First-principles data

| Formula | Case | Theory | Remark | Isotropic ¹⁴N hyperfine coupling a [MHz] | Axial ¹⁴N hyperfine coupling b (A∥ = a + 2b) [MHz] | Quadrupole coupling eQVzz/h of ¹⁴N [MHz] | Field-gradient asymmetry η | Net spin on the atom (in its Voronoi cell) [electrons] | Net s spin on the atom (in its PAW sphere) [electrons] |
|---|---|---|---|---|---|---|---|---|---|
| β-Si3N4 | P(Si) center, charge -2, spin 1/2, about C1 symmetry, nucleus: N with 3 Si at 1.72 to 1.75 Å, 3.04 Å from the atom with the most spin | HSE06 | this charge is never the stable one | 4.28 | 1.69 | -2.48 | 0.16 | 0.042 | 0.002 |